Relaxed structures from a DFT study of Co substituting for Al at the coincidence interface of NiAl(110) with Si-terminated 3C-SiC(111)

They can include metastable forms and reference structures, such as a clean host or a free molecule. Learned potentials proposed many of the starting structures, and made any amorphous part.

A slab (Al59C56CoNi60Si56, net moment 4.5 μB), relaxed in r2SCAN with the first 48 atoms held:
232
Lattice="0 8.0993 0 -14.3177 0 0 0 0 33.24" pbc="T T F"
Si -14.271 0.016 14.029
Si -2.995 0.574 14.04
Si -0.983 2.911 14
Si -4.018 3.498 13.998
Si -13.252 5.197 14.044
Si -1.98 5.768 14.022
Si -5.034 6.35 14.031
Si -8.126 6.944 14.022
Si -6.059 1.154 14.105
Si -9.154 1.729 14.142
Si -12.248 2.318 14.051
Si -7.07 4.089 14.058
Si -10.185 4.643 14.057
Si -11.228 7.547 14.056
C -2.678 2.324 14.635
C -5.705 2.917 14.592
C -0.622 4.632 14.622
C -3.672 5.217 14.618
C -12.92 6.954 14.571
C -1.64 7.537 14.625
C -4.682 0.003 14.721
C -10.888 1.192 14.744
C -13.958 1.771 14.692
C -8.787 3.513 14.713
C -11.867 4.051 14.686
C -6.752 5.821 14.674
C -9.829 6.373 14.699
C -7.776 0.564 14.789
Al -10.721 2.905 16.445
Ni -0.546 0.825 16.458
Ni -3.714 1.017 16.47
Al -13.605 2.851 16.503
Al -2.242 3.004 16.506
Al -5.167 3.062 16.527
Ni -9.293 4.966 16.465
Al -13.447 6.874 16.506
Al -2.092 6.977 16.52
Al -7.948 3.015 16.563
Ni -12.108 4.766 16.646
Ni -0.666 4.854 16.634
Ni -3.642 5.084 16.633
Ni -6.503 5.178 16.638
Al -10.624 6.894 16.598
Al -7.863 7.052 16.592
Al -5.022 7.127 16.579
Ni -11.882 0.852 16.651
Ni -6.678 0.978 16.685
Ni -9.283 0.918 16.761
Si -3.041 0.544 6.502
Si -6.114 1.131 6.514
Si -9.178 1.706 6.527
Si -12.237 2.282 6.518
Si -0.994 2.859 6.505
Si -4.072 3.437 6.508
Si -7.138 4.016 6.524
Si -10.189 4.599 6.529
Si -13.256 5.172 6.512
Si -2.015 5.748 6.5
Si -5.09 6.333 6.505
Si -8.151 6.918 6.52
Si -11.214 7.49 6.519
Si -14.284 8.065 6.506
C -7.808 0.56 7.126
C -10.873 1.133 7.127
C -13.941 1.711 7.104
C -2.697 2.289 7.098
C -5.767 2.871 7.121
C -8.83 3.446 7.137
C -11.888 4.025 7.122
C -0.642 4.603 7.099
C -3.718 5.184 7.096
C -6.787 5.763 7.113
C -9.846 6.345 7.125
C -12.914 6.919 7.111
C -1.669 7.493 7.096
C -4.743 8.077 7.102
Si -7.803 0.567 9.029
Si -10.869 1.142 9.028
Si -13.94 1.717 9.008
Si -2.695 2.296 9.002
Si -5.763 2.876 9.024
Si -8.824 3.453 9.039
Si -11.887 4.032 9.026
Si -0.64 4.612 9.001
Si -3.713 5.192 9
Si -6.781 5.771 9.016
Si -9.844 6.352 9.028
Si -12.912 6.925 9.014
Si -1.666 7.501 9.001
Si -4.737 8.083 9.007
C -12.57 0.569 9.635
C -1.327 1.146 9.613
C -4.396 1.723 9.628
C -13.591 3.458 9.622
C -2.342 4.042 9.605
C -5.413 4.624 9.626
C -8.479 5.201 9.643
C -11.542 5.779 9.639
C -0.294 6.355 9.62
C -3.368 6.934 9.616
C -6.435 7.513 9.634
C -7.459 2.304 9.662
C -10.523 2.88 9.66
C -9.501 8.096 9.651
Si -9.499 0.006 11.547
Si -12.573 0.575 11.53
Si -1.327 1.154 11.507
Si -4.392 1.73 11.529
Si -13.593 3.47 11.516
Si -2.339 4.053 11.497
Si -5.405 4.628 11.521
Si -8.472 5.2 11.537
Si -11.544 5.78 11.538
Si -0.29 6.361 11.52
Si -3.358 6.942 11.515
Si -6.424 7.523 11.53
Si -7.451 2.308 11.568
Si -10.519 2.886 11.562
C -14.276 0.018 12.13
C -3.024 0.584 12.138
C -0.978 2.897 12.112
C -4.033 3.479 12.106
C -13.238 5.202 12.133
C -1.99 5.793 12.117
C -5.059 6.376 12.136
C -8.129 6.953 12.148
C -6.089 1.149 12.181
C -9.153 1.736 12.216
C -12.23 2.316 12.159
C -7.105 4.06 12.155
C -10.169 4.632 12.163
C -11.192 7.53 12.16
Al -2.14 0.929 18.431
Al -13.554 0.883 18.5
Al -5.041 0.974 18.533
Ni -0.724 2.918 18.515
Ni -6.505 3.007 18.519
Ni -3.636 2.978 18.471
Al -2.142 4.976 18.549
Ni -12.105 6.945 18.514
Ni -3.556 7.026 18.526
Ni -0.65 6.976 18.45
Ni -12.136 2.879 18.555
Ni -9.332 2.94 18.552
Al -13.569 4.926 18.57
Al -10.701 4.939 18.575
Al -7.903 4.997 18.582
Al -5.036 5.018 18.581
Ni -9.277 7.008 18.616
Ni -6.455 7.058 18.614
Al -10.706 0.901 18.678
Al -7.895 0.953 18.698
Ni -3.559 0.919 20.493
Ni -0.714 0.936 20.485
Al -2.153 2.944 20.545
Al -2.121 7.007 20.546
Ni -12.182 0.937 20.607
Ni -6.421 0.912 20.619
Al -13.604 2.941 20.572
Al -10.736 2.952 20.617
Al -7.873 2.962 20.614
Al -5.011 2.953 20.565
Ni -12.169 4.967 20.581
Ni -9.307 4.98 20.594
Ni -6.438 4.986 20.59
Ni -3.562 4.974 20.582
Ni -0.711 4.971 20.578
Al -13.593 6.999 20.559
Al -10.743 6.99 20.623
Al -7.868 6.998 20.647
Al -4.985 7.009 20.592
Ni -9.307 0.923 20.695
Al -2.135 0.926 22.549
Al -13.624 0.926 22.59
Al -10.759 0.928 22.645
Al -7.851 0.927 22.64
Al -4.973 0.927 22.59
Ni -9.305 2.943 22.647
Ni -6.414 2.942 22.625
Ni -12.186 2.953 22.643
Ni -3.562 2.958 22.606
Ni -0.716 2.959 22.619
Al -13.603 4.979 22.607
Al -10.739 4.977 22.622
Al -7.859 4.972 22.628
Al -4.997 4.971 22.601
Al -2.144 4.976 22.605
Ni -12.188 7.011 22.636
Ni -3.558 6.992 22.622
Ni -0.715 6.993 22.605
Ni -9.309 7.01 22.664
Ni -6.411 6.996 22.653
Ni -12.192 0.929 24.636
Ni -9.304 0.925 24.64
Ni -6.417 0.924 24.611
Ni -3.547 0.927 24.582
Ni -0.721 0.929 24.602
Al -4.992 2.944 24.636
Al -2.142 2.949 24.625
Al -13.61 2.954 24.649
Al -7.858 2.951 24.64
Ni -12.179 4.971 24.627
Ni -9.291 4.977 24.63
Ni -6.407 4.985 24.638
Ni -3.579 4.98 24.636
Ni -0.727 4.971 24.633
Al -13.609 6.996 24.643
Al -4.986 7.012 24.65
Al -2.134 7.004 24.626
Al -10.74 2.956 24.657
Al -10.747 6.996 24.659
Al -7.862 7.004 24.652
Ni -6.429 2.948 26.541
Ni -3.56 2.948 26.538
Ni -6.43 7.011 26.549
Ni -3.549 7.01 26.544
Ni -12.177 2.948 26.563
Ni -9.289 2.949 26.553
Ni -0.729 2.955 26.555
Ni -12.18 7.001 26.562
Ni -9.297 7.004 26.559
Ni -0.722 6.998 26.553
Al -13.615 0.927 26.749
Al -10.738 0.928 26.748
Al -7.846 0.929 26.738
Al -4.988 0.929 26.73
Al -2.152 0.929 26.736
Al -13.605 4.976 26.743
Al -10.73 4.975 26.74
Al -7.834 4.977 26.75
Co -4.994 4.979 26.685
Al -2.173 4.977 26.755

A slab (Al59C56CoNi60Si56, net moment 2.8 μB), relaxed in r2SCAN with the first 48 atoms held:
232
Lattice="0 8.0993 0 -14.3177 0 0 0 0 33.24" pbc="T T F"
Si -14.271 0.016 14.029
Si -2.995 0.574 14.04
Si -0.983 2.911 14
Si -4.018 3.498 13.998
Si -13.252 5.197 14.044
Si -1.98 5.768 14.022
Si -5.034 6.35 14.031
Si -8.126 6.944 14.022
Si -6.059 1.154 14.105
Si -9.154 1.729 14.142
Si -12.248 2.318 14.051
Si -7.07 4.089 14.058
Si -10.185 4.643 14.057
Si -11.228 7.547 14.056
C -2.678 2.324 14.635
C -5.705 2.917 14.592
C -0.622 4.632 14.622
C -3.672 5.217 14.618
C -12.92 6.954 14.571
C -1.64 7.537 14.625
C -4.682 0.003 14.721
C -10.888 1.192 14.744
C -13.958 1.771 14.692
C -8.787 3.513 14.713
C -11.867 4.051 14.686
C -6.752 5.821 14.674
C -9.829 6.373 14.699
C -7.776 0.564 14.789
Al -10.721 2.905 16.445
Ni -0.546 0.825 16.458
Ni -3.714 1.017 16.47
Al -13.605 2.851 16.503
Al -2.242 3.004 16.506
Al -5.167 3.062 16.527
Ni -9.293 4.966 16.465
Al -13.447 6.874 16.506
Al -2.092 6.977 16.52
Al -7.948 3.015 16.563
Ni -12.108 4.766 16.646
Ni -0.666 4.854 16.634
Ni -3.642 5.084 16.633
Ni -6.503 5.178 16.638
Al -10.624 6.894 16.598
Al -7.863 7.052 16.592
Al -5.022 7.127 16.579
Ni -11.882 0.852 16.651
Ni -6.678 0.978 16.685
Ni -9.283 0.918 16.761
Co -3.718 5.2 5.023
Si -3.044 0.524 6.495
Si -6.108 1.124 6.505
Si -9.177 1.708 6.521
Si -12.239 2.283 6.512
Si -1.001 2.871 6.479
Si -4.068 3.497 6.545
Si -7.132 4.024 6.502
Si -10.189 4.601 6.524
Si -13.262 5.171 6.521
Si -2.035 5.724 6.477
Si -5.08 6.285 6.492
Si -8.15 6.917 6.526
Si -11.214 7.49 6.516
Si -14.288 8.063 6.507
C -7.805 0.563 7.12
C -10.875 1.134 7.122
C -13.949 1.715 7.09
C -2.715 2.29 7.057
C -5.759 2.874 7.099
C -8.826 3.448 7.126
C -11.889 4.026 7.117
C -0.644 4.604 7.1
C -6.789 5.763 7.114
C -9.847 6.346 7.124
C -12.915 6.919 7.107
C -1.669 7.481 7.082
C -4.747 8.056 7.08
C -3.71 5.193 7.243
Si -7.801 0.567 9.024
Si -10.87 1.142 9.024
Si -13.942 1.719 8.997
Si -2.701 2.299 8.991
Si -5.761 2.881 9.02
Si -8.823 3.455 9.031
Si -11.887 4.032 9.023
Si -0.642 4.611 9.001
Si -6.779 5.771 9.017
Si -9.844 6.352 9.026
Si -12.913 6.925 9.013
Si -1.668 7.495 8.993
Si -4.737 8.075 8.996
Si -3.708 5.196 9.064
C -12.572 0.571 9.629
C -1.33 1.146 9.597
C -4.398 1.721 9.616
C -13.591 3.458 9.619
C -2.336 4.033 9.624
C -5.419 4.621 9.646
C -8.479 5.201 9.641
C -11.543 5.779 9.637
C -0.295 6.355 9.619
C -3.365 6.945 9.637
C -6.435 7.514 9.631
C -9.5 8.097 9.648
C -7.458 2.306 9.653
C -10.521 2.881 9.655
Si -9.499 0.006 11.545
Si -12.574 0.576 11.527
Si -1.328 1.155 11.501
Si -4.392 1.73 11.524
Si -13.591 3.47 11.514
Si -2.334 4.047 11.507
Si -5.411 4.626 11.531
Si -8.473 5.2 11.536
Si -11.544 5.78 11.536
Si -0.291 6.361 11.519
Si -3.357 6.948 11.524
Si -6.424 7.523 11.529
Si -7.451 2.309 11.565
Si -10.518 2.886 11.559
C -14.277 0.018 12.127
C -3.023 0.589 12.14
C -0.974 2.893 12.115
C -4.033 3.477 12.108
C -13.239 5.202 12.132
C -1.989 5.792 12.119
C -5.06 6.377 12.139
C -8.129 6.953 12.147
C -6.089 1.149 12.178
C -9.152 1.736 12.213
C -12.229 2.316 12.158
C -7.109 4.059 12.159
C -10.17 4.632 12.162
C -11.193 7.531 12.159
Al -2.143 0.929 18.433
Ni -0.653 6.977 18.448
Al -13.556 0.883 18.499
Al -5.041 0.975 18.535
Ni -0.729 2.917 18.512
Ni -6.502 3.009 18.519
Ni -3.638 2.98 18.471
Ni -12.105 6.944 18.514
Ni -3.56 7.025 18.527
Ni -12.136 2.879 18.554
Ni -9.329 2.939 18.551
Al -13.573 4.926 18.568
Al -10.697 4.939 18.573
Al -7.898 4.997 18.586
Al -5.035 5.018 18.585
Al -2.147 4.976 18.552
Ni -9.273 7.008 18.614
Ni -6.452 7.057 18.615
Al -10.704 0.9 18.677
Al -7.891 0.953 18.698
Ni -3.565 0.92 20.498
Ni -0.721 0.936 20.484
Al -2.159 2.944 20.547
Al -2.128 7.008 20.548
Ni -12.183 0.937 20.602
Ni -6.415 0.913 20.624
Al -13.609 2.941 20.566
Al -10.733 2.952 20.611
Al -7.867 2.962 20.616
Al -5.01 2.954 20.572
Ni -12.169 4.966 20.572
Ni -9.3 4.981 20.594
Ni -6.431 4.986 20.605
Ni -3.568 4.976 20.597
Ni -0.719 4.971 20.577
Al -13.597 6.999 20.554
Al -10.74 6.99 20.617
Al -7.861 6.998 20.649
Al -4.985 7.008 20.6
Ni -9.301 0.923 20.692
Al -2.14 0.927 22.549
Al -13.628 0.928 22.581
Al -10.756 0.929 22.636
Al -7.848 0.927 22.639
Al -4.974 0.928 22.604
Ni -9.302 2.944 22.64
Ni -6.407 2.947 22.638
Ni -12.187 2.954 22.629
Ni -3.571 2.962 22.618
Ni -0.721 2.961 22.612
Al -13.603 4.98 22.592
Al -10.741 4.979 22.607
Al -7.85 4.974 22.638
Al -4.997 4.972 22.638
Al -2.153 4.977 22.616
Ni -12.189 7.013 22.622
Ni -3.567 6.99 22.635
Ni -0.72 6.994 22.599
Ni -9.306 7.011 22.657
Ni -6.402 6.994 22.665
Ni -12.191 0.93 24.622
Ni -9.303 0.927 24.634
Ni -6.417 0.925 24.61
Ni -3.548 0.927 24.582
Ni -0.724 0.929 24.596
Al -13.607 2.951 24.634
Al -10.744 2.954 24.641
Al -7.868 2.956 24.633
Al -2.135 2.953 24.619
Ni -12.18 4.972 24.609
Ni -9.314 4.978 24.606
Ni -0.706 4.972 24.611
Al -13.606 7.001 24.629
Al -10.75 7.001 24.643
Al -7.872 7 24.644
Al -2.126 7.001 24.62
Al -4.993 2.965 24.688
Ni -6.407 4.983 24.682
Ni -3.578 4.981 24.676
Al -4.987 6.99 24.703
Ni -6.519 2.925 26.539
Ni -3.474 2.924 26.536
Ni -9.317 2.951 26.548
Ni -6.522 7.04 26.547
Ni -3.46 7.039 26.543
Ni -0.696 7.001 26.549
Ni -12.177 2.949 26.551
Ni -0.702 2.956 26.552
Ni -12.178 7.004 26.55
Ni -9.323 7.008 26.555
Al -13.607 0.929 26.741
Al -10.746 0.93 26.741
Al -7.874 0.932 26.748
Al -4.988 0.93 26.7
Al -2.125 0.933 26.747
Al -13.592 4.977 26.735
Al -10.744 4.977 26.733
Al -7.892 4.979 26.718
Al -2.122 4.978 26.724

A slab (Al59C56CoNi60Si56, net moment 16.1 μB), relaxed in r2SCAN with the first 48 atoms held:
232
Lattice="0 8.0993 0 -14.3177 0 0 0 0 33.24" pbc="T T F"
Si -14.271 0.016 14.029
Si -2.995 0.574 14.04
Si -0.983 2.911 14
Si -4.018 3.498 13.998
Si -13.252 5.197 14.044
Si -1.98 5.768 14.022
Si -5.034 6.35 14.031
Si -8.126 6.944 14.022
Si -6.059 1.154 14.105
Si -9.154 1.729 14.142
Si -12.248 2.318 14.051
Si -7.07 4.089 14.058
Si -10.185 4.643 14.057
Si -11.228 7.547 14.056
C -2.678 2.324 14.635
C -5.705 2.917 14.592
C -0.622 4.632 14.622
C -3.672 5.217 14.618
C -12.92 6.954 14.571
C -1.64 7.537 14.625
C -4.682 0.003 14.721
C -10.888 1.192 14.744
C -13.958 1.771 14.692
C -8.787 3.513 14.713
C -11.867 4.051 14.686
C -6.752 5.821 14.674
C -9.829 6.373 14.699
C -7.776 0.564 14.789
Al -10.721 2.905 16.445
Ni -0.546 0.825 16.458
Ni -3.714 1.017 16.47
Al -13.605 2.851 16.503
Al -2.242 3.004 16.506
Al -5.167 3.062 16.527
Ni -9.293 4.966 16.465
Al -13.447 6.874 16.506
Al -2.092 6.977 16.52
Al -7.948 3.015 16.563
Ni -12.108 4.766 16.646
Ni -0.666 4.854 16.634
Ni -3.642 5.084 16.633
Ni -6.503 5.178 16.638
Al -10.624 6.894 16.598
Al -7.863 7.052 16.592
Al -5.022 7.127 16.579
Ni -11.882 0.852 16.651
Ni -6.678 0.978 16.685
Ni -9.283 0.918 16.761
Si -3.042 0.544 6.5
Si -6.113 1.128 6.512
Si -9.175 1.708 6.521
Si -12.237 2.284 6.515
Si -0.993 2.858 6.503
Si -4.07 3.438 6.505
Si -7.135 4.019 6.519
Si -10.193 4.599 6.524
Si -13.256 5.174 6.51
Si -2.016 5.751 6.498
Si -5.09 6.333 6.503
Si -8.154 6.916 6.517
Si -11.215 7.493 6.516
Si -14.284 8.065 6.503
C -7.809 0.558 7.125
C -10.872 1.135 7.125
C -13.941 1.709 7.105
C -2.697 2.289 7.098
C -5.767 2.87 7.119
C -8.83 3.448 7.134
C -11.891 4.026 7.123
C -0.644 4.603 7.098
C -3.719 5.183 7.097
C -6.787 5.764 7.114
C -9.85 6.344 7.125
C -12.915 6.918 7.112
C -1.67 7.495 7.097
C -4.742 8.076 7.104
Si -7.803 0.566 9.028
Si -10.869 1.142 9.027
Si -13.94 1.716 9.009
Si -2.695 2.296 9.003
Si -5.763 2.876 9.024
Si -8.824 3.454 9.037
Si -11.888 4.032 9.026
Si -0.64 4.611 9.002
Si -3.714 5.191 9.002
Si -6.781 5.771 9.017
Si -9.845 6.351 9.027
Si -12.912 6.924 9.015
Si -1.666 7.501 9.002
Si -4.737 8.082 9.008
C -12.569 0.569 9.634
C -1.327 1.146 9.612
C -4.396 1.723 9.628
C -13.592 3.458 9.622
C -2.342 4.041 9.604
C -5.414 4.623 9.625
C -8.479 5.201 9.642
C -11.542 5.778 9.64
C -0.294 6.355 9.619
C -3.367 6.933 9.616
C -6.435 7.513 9.633
C -9.501 8.096 9.649
C -7.46 2.304 9.659
C -10.522 2.881 9.658
Si -9.499 0.006 11.547
Si -12.573 0.575 11.53
Si -1.327 1.154 11.507
Si -4.392 1.73 11.529
Si -13.593 3.47 11.516
Si -2.339 4.053 11.498
Si -5.405 4.628 11.521
Si -8.472 5.2 11.536
Si -11.544 5.78 11.538
Si -0.29 6.361 11.52
Si -3.358 6.941 11.515
Si -6.424 7.523 11.53
Si -7.451 2.308 11.567
Si -10.519 2.886 11.561
C -14.276 0.018 12.129
C -3.024 0.584 12.137
C -0.978 2.897 12.111
C -4.032 3.479 12.105
C -13.238 5.202 12.132
C -1.989 5.793 12.116
C -5.059 6.376 12.135
C -8.129 6.953 12.147
C -6.089 1.149 12.18
C -9.153 1.736 12.214
C -12.23 2.316 12.158
C -7.105 4.06 12.154
C -10.169 4.632 12.162
C -11.192 7.531 12.16
Al -2.141 0.927 18.432
Al -13.554 0.882 18.499
Al -5.042 0.972 18.536
Ni -9.333 2.939 18.549
Ni -0.725 2.916 18.514
Ni -6.505 3.005 18.518
Ni -3.639 2.977 18.472
Al -2.143 4.974 18.547
Ni -12.105 6.944 18.514
Ni -3.558 7.024 18.528
Ni -0.651 6.974 18.451
Ni -12.134 2.878 18.556
Al -13.569 4.924 18.568
Al -10.7 4.938 18.575
Al -7.903 4.996 18.582
Al -5.038 5.017 18.581
Ni -9.277 7.006 18.614
Ni -6.454 7.057 18.615
Al -10.704 0.899 18.68
Al -7.895 0.95 18.698
Ni -3.559 0.915 20.498
Ni -0.716 0.932 20.485
Al -2.154 2.939 20.545
Al -2.124 7.004 20.549
Ni -12.184 0.933 20.605
Ni -6.425 0.908 20.627
Al -13.606 2.937 20.57
Al -10.732 2.947 20.619
Al -5.016 2.948 20.571
Al -7.874 2.957 20.611
Ni -12.17 4.962 20.577
Ni -9.304 4.976 20.593
Ni -6.44 4.981 20.59
Ni -3.565 4.97 20.577
Ni -0.713 4.968 20.571
Al -13.593 6.995 20.56
Al -10.742 6.987 20.622
Al -7.868 6.994 20.647
Al -4.987 7.005 20.597
Ni -9.302 0.918 20.699
Al -13.625 0.92 22.589
Al -10.76 0.917 22.641
Al -4.975 0.916 22.596
Al -2.139 0.92 22.558
Ni -12.187 2.947 22.636
Ni -9.31 2.936 22.646
Ni -6.412 2.935 22.625
Ni -3.561 2.95 22.606
Ni -0.719 2.951 22.619
Al -13.602 4.973 22.6
Al -10.742 4.976 22.614
Al -7.867 4.952 22.628
Al -4.999 4.97 22.603
Al -2.139 4.97 22.596
Ni -12.189 7.006 22.636
Ni -3.559 6.986 22.629
Ni -0.718 6.988 22.608
Al -7.85 0.936 22.66
Ni -9.3 7.006 22.66
Ni -6.424 6.991 22.652
Ni -12.189 0.919 24.63
Ni -9.303 0.928 24.644
Ni -6.417 0.928 24.638
Ni -3.559 0.917 24.606
Ni -0.724 0.919 24.601
Al -13.61 2.943 24.645
Al -10.743 2.945 24.64
Co -7.858 2.944 24.629
Al -4.994 2.946 24.624
Al -2.145 2.944 24.635
Ni -12.177 4.965 24.621
Ni -9.3 4.956 24.622
Ni -6.429 4.965 24.625
Ni -3.568 4.975 24.62
Ni -0.716 4.964 24.62
Al -13.609 6.992 24.641
Al -2.137 6.993 24.638
Al -10.734 6.99 24.655
Al -7.865 6.993 24.658
Al -5.003 6.995 24.653
Ni -9.306 2.94 26.517
Ni -6.415 2.945 26.52
Ni -3.575 2.946 26.549
Ni -12.174 2.94 26.556
Ni -0.722 2.944 26.556
Ni -12.177 6.993 26.558
Ni -9.3 6.996 26.566
Ni -6.433 6.996 26.568
Ni -3.562 6.992 26.559
Ni -0.714 6.991 26.558
Al -13.613 0.92 26.743
Al -10.74 0.92 26.747
Al -7.863 0.921 26.723
Al -4.992 0.919 26.746
Al -2.14 0.921 26.739
Al -13.601 4.965 26.74
Al -10.735 4.967 26.742
Al -7.868 4.967 26.719
Al -5.003 4.97 26.745
Al -2.141 4.966 26.739

A slab (Al59C56CoNi60Si56, net moment 16.2 μB), relaxed in r2SCAN with the first 48 atoms held:
232
Lattice="0 8.0993 0 -14.3177 0 0 0 0 33.24" pbc="T T F"
Si -14.271 0.016 14.029
Si -2.995 0.574 14.04
Si -0.983 2.911 14
Si -4.018 3.498 13.998
Si -13.252 5.197 14.044
Si -1.98 5.768 14.022
Si -5.034 6.35 14.031
Si -8.126 6.944 14.022
Si -6.059 1.154 14.105
Si -9.154 1.729 14.142
Si -12.248 2.318 14.051
Si -7.07 4.089 14.058
Si -10.185 4.643 14.057
Si -11.228 7.547 14.056
C -2.678 2.324 14.635
C -5.705 2.917 14.592
C -0.622 4.632 14.622
C -3.672 5.217 14.618
C -12.92 6.954 14.571
C -1.64 7.537 14.625
C -4.682 0.003 14.721
C -10.888 1.192 14.744
C -13.958 1.771 14.692
C -8.787 3.513 14.713
C -11.867 4.051 14.686
C -6.752 5.821 14.674
C -9.829 6.373 14.699
C -7.776 0.564 14.789
Al -10.721 2.905 16.445
Ni -0.546 0.825 16.458
Ni -3.714 1.017 16.47
Al -13.605 2.851 16.503
Al -2.242 3.004 16.506
Al -5.167 3.062 16.527
Ni -9.293 4.966 16.465
Al -13.447 6.874 16.506
Al -2.092 6.977 16.52
Al -7.948 3.015 16.563
Ni -12.108 4.766 16.646
Ni -0.666 4.854 16.634
Ni -3.642 5.084 16.633
Ni -6.503 5.178 16.638
Al -10.624 6.894 16.598
Al -7.863 7.052 16.592
Al -5.022 7.127 16.579
Ni -11.882 0.852 16.651
Ni -6.678 0.978 16.685
Ni -9.283 0.918 16.761
Si -3.043 0.544 6.5
Si -6.114 1.128 6.512
Si -9.175 1.709 6.521
Si -12.237 2.284 6.515
Si -0.993 2.858 6.503
Si -4.07 3.438 6.506
Si -7.136 4.019 6.519
Si -10.193 4.599 6.524
Si -13.256 5.174 6.51
Si -2.016 5.751 6.498
Si -5.091 6.333 6.503
Si -8.154 6.916 6.517
Si -11.215 7.493 6.516
Si -14.284 8.065 6.504
C -7.809 0.558 7.125
C -10.873 1.136 7.125
C -13.941 1.709 7.106
C -2.697 2.289 7.099
C -5.767 2.87 7.119
C -8.83 3.449 7.134
C -11.892 4.026 7.123
C -0.644 4.603 7.098
C -3.719 5.183 7.098
C -6.787 5.764 7.114
C -9.85 6.344 7.125
C -12.915 6.918 7.112
C -1.67 7.495 7.097
C -4.743 8.076 7.104
Si -7.803 0.566 9.028
Si -10.869 1.142 9.027
Si -13.94 1.716 9.009
Si -2.695 2.296 9.003
Si -5.763 2.876 9.024
Si -8.824 3.454 9.037
Si -11.888 4.032 9.027
Si -0.64 4.611 9.002
Si -3.714 5.191 9.002
Si -6.781 5.771 9.017
Si -9.845 6.351 9.027
Si -12.912 6.924 9.015
Si -1.667 7.501 9.002
Si -4.737 8.082 9.008
C -12.569 0.569 9.634
C -1.327 1.146 9.613
C -4.396 1.723 9.628
C -13.592 3.458 9.622
C -2.342 4.041 9.605
C -5.414 4.623 9.625
C -8.479 5.201 9.642
C -11.542 5.778 9.64
C -0.294 6.355 9.62
C -3.367 6.933 9.616
C -6.436 7.513 9.634
C -9.501 8.096 9.649
C -7.46 2.304 9.659
C -10.522 2.881 9.658
Si -9.499 0.006 11.547
Si -12.573 0.575 11.53
Si -1.327 1.154 11.508
Si -4.392 1.73 11.529
Si -13.593 3.47 11.517
Si -2.339 4.053 11.498
Si -5.406 4.628 11.521
Si -8.472 5.2 11.536
Si -11.544 5.78 11.538
Si -0.29 6.361 11.52
Si -3.358 6.941 11.515
Si -6.425 7.523 11.53
Si -7.451 2.308 11.567
Si -10.519 2.886 11.561
C -14.276 0.018 12.13
C -3.024 0.584 12.137
C -0.978 2.897 12.111
C -4.033 3.479 12.106
C -13.239 5.202 12.132
C -1.989 5.793 12.116
C -5.059 6.376 12.135
C -8.129 6.953 12.147
C -6.089 1.149 12.18
C -9.153 1.736 12.214
C -12.23 2.316 12.158
C -7.105 4.06 12.154
C -10.169 4.632 12.162
C -11.192 7.531 12.16
Al -2.14 0.928 18.432
Ni -0.65 6.975 18.45
Al -13.554 0.882 18.5
Al -5.041 0.973 18.533
Ni -0.725 2.917 18.514
Ni -6.506 3.006 18.519
Ni -3.636 2.978 18.471
Al -2.142 4.975 18.549
Ni -12.105 6.945 18.514
Ni -3.557 7.025 18.526
Ni -12.136 2.878 18.555
Ni -9.332 2.939 18.552
Al -13.569 4.925 18.57
Al -10.702 4.938 18.575
Al -7.903 4.996 18.582
Al -5.036 5.017 18.581
Ni -9.278 7.007 18.616
Ni -6.455 7.057 18.614
Al -10.706 0.899 18.679
Al -7.895 0.952 18.698
Ni -3.56 0.917 20.493
Ni -0.715 0.934 20.485
Al -2.153 2.942 20.545
Al -2.122 7.005 20.546
Ni -12.183 0.935 20.607
Ni -6.421 0.91 20.619
Al -13.605 2.939 20.572
Al -10.737 2.95 20.617
Al -7.874 2.96 20.614
Al -5.011 2.95 20.566
Ni -12.17 4.964 20.582
Ni -9.307 4.978 20.594
Ni -6.438 4.984 20.591
Ni -3.563 4.972 20.582
Ni -0.711 4.969 20.577
Al -13.593 6.997 20.559
Al -10.744 6.988 20.623
Al -7.868 6.995 20.647
Al -4.986 7.006 20.593
Ni -9.308 0.92 20.696
Al -2.136 0.923 22.55
Al -13.624 0.923 22.59
Al -10.76 0.925 22.645
Al -7.852 0.923 22.64
Al -4.974 0.923 22.59
Ni -9.306 2.939 22.647
Ni -6.415 2.939 22.626
Ni -12.187 2.95 22.643
Ni -3.563 2.955 22.608
Ni -0.717 2.956 22.619
Al -13.604 4.976 22.607
Al -10.739 4.974 22.623
Al -7.86 4.969 22.627
Al -4.998 4.968 22.601
Al -2.144 4.972 22.604
Ni -12.189 7.007 22.636
Ni -3.559 6.988 22.623
Ni -0.716 6.989 22.605
Ni -9.31 7.006 22.664
Ni -6.412 6.992 22.654
Ni -12.193 0.925 24.636
Ni -9.306 0.921 24.64
Ni -6.417 0.92 24.611
Ni -3.548 0.922 24.582
Ni -0.722 0.925 24.602
Al -13.611 2.95 24.649
Al -7.859 2.946 24.64
Al -4.993 2.94 24.639
Al -2.143 2.944 24.626
Ni -12.18 4.967 24.626
Ni -9.291 4.973 24.63
Ni -6.41 4.98 24.636
Ni -3.577 4.976 24.634
Ni -0.728 4.967 24.633
Al -13.61 6.992 24.643
Al -2.134 7 24.627
Al -10.741 2.952 24.657
Al -10.748 6.992 24.659
Al -7.864 7 24.653
Al -4.987 7.007 24.652
Ni -6.433 2.944 26.542
Ni -3.559 2.944 26.541
Ni -3.548 7.005 26.546
Ni -12.178 2.944 26.562
Ni -9.291 2.945 26.554
Ni -0.729 2.951 26.556
Ni -12.181 6.997 26.562
Ni -9.299 6.999 26.56
Ni -6.433 7.007 26.551
Ni -0.722 6.994 26.555
Al -13.616 0.923 26.749
Al -10.739 0.923 26.748
Al -7.848 0.924 26.738
Al -4.989 0.925 26.73
Al -2.152 0.925 26.737
Al -13.606 4.971 26.743
Al -10.732 4.971 26.74
Co -4.996 4.975 26.681
Al -7.836 4.972 26.75
Al -2.173 4.973 26.755
